DFT results

When BaIn2O4 (#14) is calculated with r²SCAN, the shear modulus μ is 47 GPa and the Young's modulus E is 126 GPa.
We ran r²SCAN+rVV10 on CaCd4Te5 (I-4m2) and found that its shear modulus μ is 5 GPa and its Young's modulus E is 15 GPa.
When HoNi2Ge2 (I4/mmm) is calculated with r²SCAN+rVV10, the shear modulus μ is 56 GPa and the Young's modulus E is 148 GPa.
When arsenopyrite-type RhP2 (#14) is calculated with r²SCAN, the shear modulus μ is 119 GPa and the Young's modulus E is 293 GPa.
When NdMnO4 (#141) is calculated with r²SCAN+U, the shear modulus μ is 40 GPa and the Young's modulus E is 110 GPa.
When Pd2CuCd (#139) is calculated with r²SCAN, the shear modulus μ is 32 GPa and the Young's modulus E is 90 GPa.
When Cu3ZnV4O14 (#1) is calculated with r²SCAN+U, the shear modulus μ is 30 GPa and the Young's modulus E is 80 GPa.
When Nd2O2(O2) (#12) is calculated with r²SCAN, the shear modulus μ is 60 GPa and the Young's modulus E is 157 GPa.
When CaNdCoO4 (I4mm) is calculated with r²SCAN+U, the shear modulus μ is 104 GPa and the Young's modulus E is 261 GPa.
When Ba5In6O14 (#36) is calculated with r²SCAN, the shear modulus μ is 15 GPa and the Young's modulus E is 43 GPa.
We ran r²SCAN on ZrFe3 (P63/mmc) and found that its shear modulus μ is 84 GPa and its Young's modulus E is 211 GPa.
We ran r²SCAN on Zr4Ta2C5 (#12) and found that its shear modulus μ is 157 GPa and its Young's modulus E is 381 GPa.
When La6Ge2AsTe3 (#12) is calculated with r²SCAN+rVV10, the shear modulus μ is 36 GPa and the Young's modulus E is 90 GPa.
When MnRu (#221) is calculated with r²SCAN, the shear modulus μ is 113 GPa and the Young's modulus E is 287 GPa.
When SbTe (#164) is calculated with r²SCAN+D4, the shear modulus μ is 20 GPa and the Young's modulus E is 49 GPa.
We ran r²SCAN+rVV10 on inverse spinel MgIn2S4 (#74) and found that its shear modulus μ is 29 GPa and its Young's modulus E is 77 GPa.